Formula  Symmetry  Theory  Formation energy [eV per atom]
PuCu2I8  C2/m  r²SCAN+U+rVV10  -0.6
LiBaLuSe3  Cmcm  r²SCAN+rVV10  -2.1
Y4BaTe6  Cmcm  r²SCAN+rVV10  -1.7
CsAlVO(PO4)2·H2O  P21/c  r²SCAN+U  -2.5
EuCmV2O8  I-4m2  r²SCAN  -3.1
C9H11AlO2Se  P-1  r²SCAN+rVV10  -0.3
AuRh2NiSc4  R-3m  r²SCAN  -0.8
GaIn2  I4/mcm  r²SCAN  0.0
Ra2La2Mn4O11  Cmmm  r²SCAN+U  -2.8
CaTl2NaCl5  Cmc21  r²SCAN+rVV10  -1.9
AuNiSc2  Fm-3m  r²SCAN  -0.6
RhScPr2O6  P21/c  r²SCAN  -3.0
TiCdCs2S4  Fddd  r²SCAN+rVV10  -1.4
ZnNa3F6  P21/c  r²SCAN  -2.6
Pt5Ni6  P1  r²SCAN  -0.1
Ga2MnCl4  Pbam  r²SCAN+U+rVV10  -1.1
NiMn3Hf2  R-3m  r²SCAN  -0.3
Pt2Sc6C  P21/c  r²SCAN  -0.9
CsTl3U2Te6  C2/m  r²SCAN+rVV10  -0.8
RuCdTl2O6  R3  r²SCAN  -1.0
Ir4NiCo4  I4/mmm  r²SCAN  0.0
PdAcRbO3  C2/m  r²SCAN  -2.1
CeP5O14  Pmna  r²SCAN+U  -2.6
BiSr3Te4  I4/mmm  r²SCAN+rVV10  -1.5